According to GFN1-xTB (tight binding), In3Ga2P5 (space group I-4m2, No. 119) (uniaxial strain ε = -2.4% along [100]) has a cell volume per atom of 24.3 Å³/atom. According to SevenNet-0 (machine-learned potential), InScN2 (space group P3m1, No. 156) has a cell volume per atom of 15.3 Å³/atom.